Calculated properties

We ran RPBE//r2SCAN+rVV10 on I adsorbed on clean Ir(111), coverage 1.3 nm⁻² (0.76 nm² cell) (remark: r2SCAN+rVV10 missed its lab check on level shifts) and found that its work function is 4.64 eV and its change in work function from the unmodified surface is -0.72 eV.
When epitaxial Os strained to the in-plane lattice of Pt(100) (2 monolayers) is calculated with r2SCAN+rVV10 (remark: the program warned about an electronic state), the work function is 5.34 eV, the shortest distance from the first layer to substrate Pt is 2.79 Å, the Bader charge per atom of the first layer is 0.26 e, the magnitude of the top layer's Hirshfeld spin moment per atom is 0.01 μB and the top layer's d-band centre relative to the Fermi level is -1.63 eV.
When an adlayer of atomic N on Co/Si-terminated CoSi2(110) (1.21 nm² cell) is calculated with rev-vdW-DF2 (remark: the surface itself rearranges; lies above a mixture of thinner and denser layers in rev-vdW-DF2; may be far too high, as forms that rebuild the surface were set aside), the work function (9.9 per nm²) is 5.50 eV, the mean Bader charge per adsorbate (9.9 per nm²) is -2.01 e, the work function (13.2 per nm²) is 5.60 eV and the mean Bader charge per adsorbate (13.2 per nm²) is -2.02 e.
When initially bare Mo(110), after adsorbing 10.7 H per nm² (0.84 nm² cell) is calculated with rev-vdW-DF2//r2SCAN+rVV10 (remark: r2SCAN+rVV10 missed its lab check on level shifts), the work function is 4.85 eV and the change in work function from the unmodified surface is 0.08 eV.
We ran rev-vdW-DF2 on SiCl-covered Si-terminated tetragonal WSi$_2$(112) (1.24 nm² cell) (remark: the surface itself rearranges; may be far too high, as forms that rebuild the surface were set aside) and found that its work function (4.8 per nm²) is 5.41 eV and its mean Bader charge per adsorbate (4.8 per nm²) is -0.04 e.
When a full inhibitor layer of 1,2,4-triazole (bound by triazole → C2H2N3* + ½ H2) on bare TiN(100) slab (1.78 nm² cell, 5.6 molecules per nm²) is calculated with r2SCAN+rVV10, the work function is 6.15 eV.
When one Sb atom on free-standing graphene with a single C vacancy whose 3 rim atoms are replaced by N (where it lands, in a periodic sheet of 71 atoms) is calculated with r2SCAN+rVV10, the work function (on the atom's side) is 3.87 eV.
We ran rev-vdW-DF2 on surface-bound PF$_3$ on the (0001) facet of cobalt (0.85 nm² cell) (remark: at best metastable in rev-vdW-DF2; a forced packing, past saturation) and found that its work function (7.1 per nm²) is 5.73 eV and its mean Bader charge per adsorbate (7.1 per nm²) is -0.11 e.